1. Al7P2Sb5 in R3m: PET-MAD-S 1.6+D3(BJ) (machine-learned potential) (remark: without LO-TO splitting) highest-frequency Γ mode without LO–TO splitting 429 1/cm
2. Sr2Pd2Ag in Immm: MACE-MPA-0 (machine-learned potential) (remark: without LO-TO splitting) highest-frequency Γ mode without LO–TO splitting 146 1/cm
3. MgLaCuP2 in P3m1: PET-OMAD-S (machine-learned potential) (remark: without LO-TO splitting) highest-frequency Γ mode without LO–TO splitting 371 1/cm
4. CaAuAgGe2 in I-4m2: PET-OMat-S (machine-learned potential) (remark: without LO-TO splitting) highest-frequency Γ mode without LO–TO splitting 242 1/cm
5. InAlP2 in I-42d, (001) in-plane biaxial strain of -3%: LDA (remark: without LO-TO splitting) highest-frequency Γ mode without LO–TO splitting 467 1/cm
6. Be2SnGeAs4 in I-4, (001) in-plane biaxial strain of +2%: HSE06 (remark: without LO-TO splitting) highest-frequency Γ mode without LO–TO splitting 532 1/cm
7. ThOF2 in Pmmn: SevenNet-0+D3(BJ) (machine-learned potential) (remark: without LO-TO splitting) highest-frequency Γ mode without LO–TO splitting 535 1/cm
8. ZrPtO4 in I41md: SevenNet-l3i5 (machine-learned potential) (remark: without LO-TO splitting) highest-frequency Γ mode without LO–TO splitting 730 1/cm
9. CaMg2Zn3 in P4/mmm: optPBE-vdW (remark: without LO-TO splitting) highest-frequency Γ mode without LO–TO splitting 224 1/cm
10. AlSiP in P3m1, -4.5% biaxial strain in the (0001) plane: PBEsol (remark: without LO-TO splitting) highest-frequency Γ mode without LO–TO splitting 532 1/cm
11. K2CdF6 in Fm-3m: LDA (remark: without LO-TO splitting) highest-frequency Γ mode without LO–TO splitting 490 1/cm
12. BaSrScNbO6 in Cm, +1% biaxial strain in the (001) plane: r2SCAN+D3(BJ)-ATM (remark: without LO-TO splitting) highest-frequency Γ mode without LO–TO splitting 804 1/cm